First-principles data

crystal; system; theory; remark; mole fraction in the saturated vapor at a total pressure of 1 Torr
gaseous HfC8H24N4 in the saturated vapor over solid Hf2(NMe2)8; molecular crystal, space group C2/c, 2 formula units per primitive cell; r2SCAN-D4//rev-vdW-DF2; "the same calculation in rev-vdW-DF2 missed its lab check on differences between like compounds; melting and decomposition are ignored; this method overstates metal-organics' vapor pressures, on average over tenfold; a very soft mode may overstate the entropy and pressure"; 1